Simulation summary

[r2SCAN] MnRuSn4 (space group I422): net magnetic moment μ = 0.00 μB per atom
[r2SCAN+rVV10] VCoRb2S4 (space group #70): net magnetic moment μ = 0.00 μB per atom
[r2SCAN+U] Cs2Mo3O(PO4)(P2O7)2 (space group P21/m): net magnetic moment μ = 0.00 μB per atom
[r2SCAN+U] KSrCrO4 (space group Pnma): net magnetic moment μ = 0.14 μB per atom
[r2SCAN] CrGeON (space group #123): net magnetic moment μ = 0.00 μB per atom
[r2SCAN+rVV10] OsNa3Br8 (space group #21): net magnetic moment μ = 0.00 μB per atom
[r2SCAN+U] NiCr3(PO4)6 (space group P1): net magnetic moment μ = 0.12 μB per atom
[r2SCAN] YTi6Sn4 (space group R-3m): net magnetic moment μ = 0.59 μB per atom
[r2SCAN] CoFeV6 (space group #200): net magnetic moment μ = 0.00 μB per atom
[r2SCAN] Hf2Co3Cu4 (space group Fmmm): net magnetic moment μ = 0.40 μB per atom
[r2SCAN] Mn2CrGeN (space group #115): net magnetic moment μ = 0.00 μB per atom
[r2SCAN] W3InCs2O12 (space group #166): net magnetic moment μ = 0.06 μB per atom
[r2SCAN] bcc Fe (space group Im-3m): net magnetic moment μ = 2.65 μB per atom; vs experimental value: saturation moment per atom = 2.22 μB (ground state)
[r2SCAN] PdNi4V5 (space group #123): net magnetic moment μ = 0.00 μB per atom
[r2SCAN] PuPbLi2Se4 (space group #10): net magnetic moment μ = 0.00 μB per atom
[r2SCAN] NiCo2Ge (space group #139): net magnetic moment μ = 0.89 μB per atom